Computed values

Q: What does transition-state theory on HSE06-D3(BJ)//r2SCAN+rVV10 give for RuO4 adsorbed on dehydrated amorphous SiO2 with 1.4 free OH groups per nm² and strained, exposed Si atoms (slab cell with a surface area of 1.45 nm²) (remark: not checked against measurements; one patch of a glass that a learned potential made; the slab has a lower form)?
A: The Ea(molecular desorption, 250 °C) in the Arrhenius rate law is 0.62 eV, the log10[k_des,mol (s⁻¹)] at 150 °C is 9.3, the log10[k_des,mol (s⁻¹)] at 250 °C is 10.7, the log10[k_des,mol (s⁻¹)] at 350 °C is 11.7 and the log10[k_des,mol (s⁻¹)] at 450 °C is 12.3.